First-principles data

crystal	case	functional	density of states N(E) averaged over approximately EF ± 0.2 eV [states/eV per atom]
2H-TaS2	2D form, 1 ML	PBE	0.739